Computed values

Pd at the Σ11 (332)[1-10] symmetric tilt grain boundary in bcc Mo, Γ = 1/0.93 atoms/nm²
functional: RPBE
remark: the same calculation in r2SCAN missed its lab check
impurity segregation energy from substitutional solution in bulk molybdenum, energetically most favourable site (negative if bound): -1.30 eV